DFT results

We ran HSE06 hybrid DFT on C$_{12}$H$_{12}$N$_{2}$ (space group #2) and found that its computed E$_{gap}$ is 3.95 eV.
When CeCuSn (space group P63/mmc) is calculated with r2SCAN meta-GGA, the average net Bader charge per Ce atom is 1.50 e, the average net Bader charge per Cu atom is -0.48 e and the average net Bader charge per Sn atom is -1.02 e.
We ran r2SCAN meta-GGA on RhW$_{2}$Ti$_{2}$ (space group #139) and found that its Ti 3d partial density of states at the Fermi level per eV per Ti atom is 0.34, its W 5d partial density of states at the Fermi level per eV per W atom is 0.21 and its Rh 4d partial density of states at the Fermi level per eV per Rh atom is 0.36.
We ran HSE06 hybrid DFT on Cu$_{2}$Br$_{13}$ (space group #2) and found that its largest unsigned sphere-projected magnetic moment among copper sites is 0.30 Bohr magnetons.
We ran r2SCAN+rVV10 on Ba$_{2}$Te$_{3}$ (space group #2) and found that its ratio of bulk to shear moduli (K/G) is 2.89, its longitudinal wave velocity is 2.83 km s⁻¹, its v$_{t}$ is 1.38 km s⁻¹, its mean sound speed is 1.55 km s⁻¹, its T$_{Debye}$ is 133 K and its minimum lattice thermal conductivity is 0.26 W m-1 K-1.
When Al$_{2}$Sr$_{2}$BaAs$_{4}$ (space group #12) is calculated with r2SCAN+rVV10 shifted to the HSE06 gap, the refractive index extrapolated to infinite wavelength is 2.91, the ε$_{∞}$ is 8.47, the refractive index at a wavelength of 589 nm is 3.33, the birefringence Δn at long wavelengths is 0.164, the birefringence at a wavelength of 589 nm is 0.269 and the threshold energy for direct absorption of 1 per micrometer is 1.19 eV.
When HfHgCsTe$_{3}$ (space group #2) is calculated with r2SCAN+rVV10, the n(Cs 5p) per atom summed over filled states is 6.0, the mean energy of the filled cesium 5p states measured from the valence band edge is -9.12 eV, the n(Hg 5d) per atom summed over filled states is 10, the mean energy of the filled mercury 5d states measured from the valence band edge is -6.84 eV, the n(Hf 5d) per atom summed over filled states is 2.7 and the n(Te 5s) per atom summed over filled states is 1.8.
We ran r2SCAN+rVV10 on C$_{8}$H$_{10}$KNO$_{6}$S (space group #2) and found that its m$_{e}$* is 5.20 m_e.
We ran r2SCAN meta-GGA on Pt$_{4}$Na$_{3}$Ge$_{4}$ (space group #217) and found that its cell volume per atom is 20.2 Å^3/atom.
When Pd$_{4}$Zr$_{2}$HfAs$_{4}$ (space group #6) is calculated with r2SCAN meta-GGA, the n(As 4s) per atom summed over filled states is 1.5, the mean energy of the filled arsenic 4s states measured from the Fermi level is -12.02 eV, the n(As 4p) per atom summed over filled states is 3.7 and the mean energy of the filled arsenic 4p states measured from the Fermi level is -4.08 eV.
When Ag$_{5}$As (space group #38) is calculated with r2SCAN meta-GGA, the interband ε$_{2}$ at 0.5 eV is 44, the interband ε$_{2}$ at 0.75 eV is 40, the interband ε$_{2}$ at 1 eV is 54, the interband ε$_{2}$ at 1.25 eV is 41, the interband ε$_{2}$ at 1.5 eV is 27 and the interband ε$_{2}$ at 2 eV is 19.
We ran r2SCAN+rVV10 shifted to the HSE06 gap on C8H8Br2O (space group P21) and found that its threshold energy for direct absorption of 1 per micrometer is 4.64 eV, its computed absorption edge offset above E$_{g}$ is 0.02 eV, its threshold energy for direct absorption of 10 per micrometer is 4.70 eV, its absorption coefficient at 589 nm from direct transitions is 0.00 per μm and its photovoltaic efficiency limit of a 0.5 μm film from direct optical transitions is 0.0 %.
We ran r2SCAN meta-GGA on In$_{4}$Pd$_{2}$Ir (space group #139) and found that its volume-normalised absorption cross-section of a small spherical particle in water over 400–700 nm is 20 μm²/μm³ and its volume-normalised absorption cross-section of a small spherical particle in water over 700–1350 nm is 9.1 μm²/μm³.
We ran r2SCAN meta-GGA on Sc6Cu5Si (space group Cmmm) and found that its cell volume per atom is 17.1 Å^3/atom.
We ran r2SCAN meta-GGA on Y$_{6}$GeSi$_{2}$Se$_{3}$ (space group #12) and found that its free-carrier plasma frequency is 2.03 eV, its root-mean-square Fermi velocity is 5.36 ×10⁵ m/s, its ρ$_{0}$ × λ is 66.6 ×10⁻¹⁶ Ω m², its ω$_{p}$,min is 1.80 eV, its ω$_{p}$,max is 2.17 eV and its resistivity–mean free path product along the best axis is 58.7 ×10⁻¹⁶ Ω m².
We ran r2SCAN meta-GGA on Sn$_{2}$Mg$_{2}$Ba (space group #139) and found that its free-carrier plasma frequency is 1.98 eV, its root-mean-square Fermi velocity is 4.68 ×10⁵ m/s, its ρ$_{0}$ × λ is 63.4 ×10⁻¹⁶ Ω m², its ω$_{p}$,min is 1.93 eV, its ω$_{p}$,max is 2.01 eV and its resistivity–mean free path product along the best axis is 63.1 ×10⁻¹⁶ Ω m².
We ran r2SCAN meta-GGA on GaCuPdCa (space group #160) and found that its density of states at the Fermi energy is 0.45 per eV per atom.
When RhCaPN (space group #129) is calculated with r2SCAN meta-GGA, the bulk modulus K is 144 GPa.
We ran r2SCAN meta-GGA on PdNiCo (space group #12) and found that its shear modulus is 79.7 GPa, its E-modulus is 211 GPa, its Poisson ratio (ν) is 0.33, its theoretical density is 10.2 g/cm^3, its bulk modulus is 201 GPa and its universal elastic anisotropy (A$_{U}$) is 1.3.
When TiS$_{2}$Cl$_{2}$ (space group #12) is calculated with r2SCAN+rVV10, the effective mass m$_{n}$* for electrons 4° away from [101] is 1.9 m_e, the electron effective mass along b is 5.6 m_e and the [10−1]-direction electron mass is 25 m_e.
When Y3Mg2Au3In (space group Amm2) is calculated with r2SCAN meta-GGA, the minimum Mg–Au interatomic distance is 2.73 Å, the minimum Au–In interatomic distance is 2.88 Å and the minimum Y–Au interatomic distance is 3.04 Å.
When C$_{20}$H$_{18}$Fe$_{3}$N$_{4}$O$_{18}$ (space group #2) is calculated with r2SCAN+rVV10 shifted to the HSE06 gap, the threshold energy for direct absorption of 10 per micrometer is 1.89 eV and the photovoltaic efficiency limit of a 0.5 μm film from direct optical transitions is 25.6 %.
We ran r2SCAN+rVV10 shifted to the HSE06 gap on AlS (space group #194) and found that its n$_{o}$(589 nm) is 2.57 and its refractive index at 589 nm for light polarized along c is 2.37.
When VGa$_{2}$NiO$_{6}$ (space group #15) is calculated with r2SCAN+U, the n(Ni 3d) per atom summed over filled states is 8.2, the mean energy of the filled nickel 3d states measured from the valence band edge is -2.79 eV, the n(Ga 4s) per atom summed over filled states is 0.5, the mean energy of the filled gallium 4s states measured from the valence band edge is -6.61 eV, the n(Ga 4p) per atom summed over filled states is 0.7 and the mean energy of the filled gallium 4p states measured from the valence band edge is -4.53 eV.
We ran r2SCAN+rVV10 on C$_{12}$H$_{15}$NO$_{4}$S (space group #2) and found that its n(C 2p) per atom summed over filled states is 2.8, its mean energy of the filled carbon 2p states measured from the valence band edge is -4.51 eV, its n(H 1s) per atom summed over filled states is 0.7, its mean energy of the filled hydrogen 1s states measured from the valence band edge is -5.29 eV, its n(O 2p) per atom summed over filled states is 4.6 and its mean energy of the filled oxygen 2p states measured from the valence band edge is -3.74 eV.
When AcKO$_{2}$ (space group #166) is calculated with r2SCAN meta-GGA, the effective mass of holes in the a–b plane is 1.5 m_e and the hole effective mass along the c axis is 6.6 m_e.
We ran HSE06 hybrid DFT on FeCu$_{5}$Y$_{2}$Ba$_{4}$O$_{14}$ (space group #65) and found that its largest unsigned sphere-projected magnetic moment among iron sites is 2.58 Bohr magnetons and its largest unsigned sphere-projected magnetic moment among copper sites is 0.68 Bohr magnetons.
When AuNi$_{2}$Sc (space group #123) is calculated with r2SCAN meta-GGA, the interband ε$_{2}$ at 0.5 eV is 0.68, the interband ε$_{2}$ at 0.75 eV is 10, the interband ε$_{2}$ at 1 eV is 23, the interband ε$_{2}$ at 1.25 eV is 39, the interband ε$_{2}$ at 1.5 eV is 57 and the interband ε$_{2}$ at 2 eV is 31.
We ran r2SCAN meta-GGA on Pd$_{2}$Y$_{2}$La (space group #127) and found that its ρλ along the worst axis is 19.6 ×10⁻¹⁶ Ω m².
We ran r2SCAN meta-GGA on Ba2MnS3F2 (space group Pnma) and found that its unsigned quadrupole coupling constant (QCC) of Mn is 45.1 MHz, its highest nuclear quadrupole resonance frequency of manganese is 13.2 MHz, its electric field gradient V$_{zz}$ at F is 0.168 ×10²¹ V/m² and its F-site field-gradient asymmetry parameter is 0.44.
We ran r2SCAN meta-GGA on AuVTi$_{2}$N (space group #123) and found that its n(Ti 3d) per atom summed over filled states is 2.8, its mean energy of the filled titanium 3d states measured from the Fermi level is -2.35 eV, its n(V 3d) per atom summed over filled states is 3.8, its mean energy of the filled vanadium 3d states measured from the Fermi level is -1.94 eV, its n(Au 5d) per atom summed over filled states is 9.5 and its mean energy of the filled gold 5d states measured from the Fermi level is -5.33 eV.
We ran r2SCAN meta-GGA on AuRh$_{2}$Zr (space group #123) and found that its computed E$_{gap}$ is 0.00 eV.